Calculated properties

crystal  space group  functional  remark  result
tetragonal MgBeSi$_{2}$P$_{4}$  I$\bar{4}$  DFT (r2SCAN)  -  effective hole mass m$_{h}$* along the direction of largest mass 0.66 m₀; separation ΔE between the top valence band and the next lower band at the hole band edge 0.00 eV; minimum splitting between the top two valence bands near the VBM 0.00 eV; abs(E$_{v}$↑ − E$_{v}$↓) 0.00 eV
rhombohedral TbH$_{2}$Br  R$\bar{3}$m  DFT (r2SCAN)  or more  effective hole mass m$_{h}$* along the direction of largest mass 50 m₀
rhombohedral ordered Mg$_{0.8}$Hg$_{0.2}$S  R3m  a calculation of effective masses (r2SCAN on HSE06's structure, without spin-orbit coupling)  or more  effective hole mass m$_{h}$* along the direction of largest mass 50 m₀
tetragonal BeCN$_{2}$  I$\bar{4}$m2  DFT (r2SCAN)  -  effective hole mass m$_{h}$* along the direction of largest mass 1.33 m₀; separation ΔE between the top valence band and the next lower band at the hole band edge 0.00 eV; minimum splitting between the top two valence bands near the VBM 0.00 eV; abs(E$_{v}$↑ − E$_{v}$↓) 0.00 eV
Ba3In2O5Cl2  I4/mmm  r2SCAN+rVV10  or more  effective hole mass m$_{h}$* along the direction of largest mass 50 m₀
GeSi7  P-43m  DFT (r2SCAN)  -  effective hole mass m$_{h}$* along the direction of largest mass 0.31 m₀; separation ΔE between the top valence band and the next lower band at the hole band edge 0.00 eV; minimum splitting between the top two valence bands near the VBM 0.00 eV; abs(E$_{v}$↑ − E$_{v}$↓) 0.00 eV
monoclinic Be$_{16}$Si$_{16}$BiAs$_{31}$  C2  DFT (r2SCAN)  -  effective hole mass m$_{h}$* along the direction of largest mass 0.73 m₀; separation ΔE between the top valence band and the next lower band at the hole band edge 0.05 eV; minimum splitting between the top two valence bands near the VBM 0.01 eV; abs(E$_{v}$↑ − E$_{v}$↓) 0.00 eV
orthorhombic LiGe$_{2}$N$_{3}$  Cmc2$_{1}$  DFT (r2SCAN)  -  effective hole mass m$_{h}$* along the direction of largest mass 6.05 m₀; separation ΔE between the top valence band and the next lower band at the hole band edge 0.06 eV; minimum splitting between the top two valence bands near the VBM 0.00 eV; abs(E$_{v}$↑ − E$_{v}$↓) 0.00 eV
monoclinic Ca$_{2}$V$_{3}$O$_{8}$  C2/m  r2SCAN+rVV10  or more  effective hole mass m$_{h}$* along the direction of largest mass 50 m₀
orthorhombic ordered ZnTe$_{0.75}$S$_{0.25}$  Pmm2  r2SCAN+rVV10  -  effective hole mass m$_{h}$* along the direction of largest mass 38.53 m₀; separation ΔE between the top valence band and the next lower band at the hole band edge 0.61 eV; minimum splitting between the top two valence bands near the VBM 0.15 eV; abs(E$_{v}$↑ − E$_{v}$↓) 0.00 eV